DFT results

m-HfO$_{2}$, substitutional In impurity at the Hf site paired with a substitutional Ta impurity at the Hf site, charge +1, spin 1/2, about C1 symmetry, nucleus: Hf with 7 O at 2.03 to 2.20 Å, 2.14 Å from the atom with the most spin by DD-PBE0 on HSE06 geometries (remark: the isotropic part lacks core polarization) => ¹⁷⁷Hf isotropic hyperfine parameter a$_{iso}$ -18.4 MHz, axial part (A∥ − A$_{iso}$)/2 of the ¹⁷⁷Hf hyperfine tensor -0.74 MHz